Computed values

## gas-phase reaction IrCl2Br2⁻ → IrCl2Br⁻ + Br
ωB97M-V//ωB97X-D3(BJ) results
remark: not checked against measurements; a ground state's spin is unsure
0 K dissociation energy: 2.73 eV

## gas-phase dissociation SiH2(NMe2)⁺ → SiH2⁺ + NMe2
ωB97M-V//ωB97X-D3(BJ) results
remark: not checked against measurements
0 K dissociation energy: 5.71 eV

## gas-phase unimolecular decomposition of the MnBr(CO)2 cation to Mn(CO)2 + Br⁺
ωB97M-V//ωB97X-D3(BJ) results
remark: not checked against measurements
0 K dissociation energy: 8.67 eV

## gas-phase reaction WO2I⁻ → WO2⁻ + I
ωB97M-V//ωB97X-D3(BJ) results
remark: not checked against measurements; includes a large, rough spin-orbit shift; spin-contaminated
0 K dissociation energy: 3.81 eV

## gas-phase dissociation Zn(OH)(acac)⁻ → Zn(acac) + OH⁻, acac: acetylacetonato
ωB97M-V//ωB97X-D3(BJ) results
remark: not checked against measurements
0 K dissociation energy: 2.83 eV

## anion bond dissociation (SbCl⁻ → Cl + Sb⁻, gas phase)
ωB97M-V//ωB97X-D3(BJ) results
remark: not checked against measurements
0 K dissociation energy: 3.64 eV

## gas-phase dissociation i-C3F7OCH3⁻ (in loosely held pieces) → CH3OC(CF3)2 + F⁻, parent molecule: heptafluoroisopropyl methyl ether
ωB97M-V//ωB97X-D3(BJ) results
remark: not checked against measurements
0 K dissociation energy: 2.06 eV

## gas-phase unimolecular decomposition of the CH2F2 cation to CHF2 + H⁺
ωB97M-V//ωB97X-D3(BJ) results
remark: not checked against measurements
0 K dissociation energy: 5.35 eV

## the gas-phase dissociation NiF(dmamp)⁻ → Ni(dmamp) + F⁻, dmamp: 1-dimethylamino-2-methyl-2-propoxo
ωB97M-V//ωB97X-D3(BJ) results
remark: not checked against measurements
0 K dissociation energy: 2.78 eV

## gas-phase dissociation AlCl(NMe2)⁺ → AlCl + NMe2⁺
ωB97M-V//ωB97X-D3(BJ) results
remark: not checked against measurements; unsure, as CCSD(T) disagrees; a ground state's spin is unsure; the ion is taken intact, though it has a lower isomer
0 K dissociation energy: 3.53 eV

## gas-phase dissociation Fe(CO)4(SMe2)⁺ → Fe(CO)3(SMe2)⁺ + CO
ωB97M-V//ωB97X-D3(BJ) results
remark: not checked against measurements; far from the other functionals; the double hybrid and the other functionals disagree; a ground state's spin is unsure
0 K dissociation energy: 0.96 eV

## formation of the PF3⁻ fragment ion from gas-phase Ru(PF3)4⁻ by neutral loss of Ru(PF3)3
ωB97M-V//ωB97X-D3(BJ) results
remark: not checked against measurements; a ground state's spin is unsure
0 K dissociation energy: 5.06 eV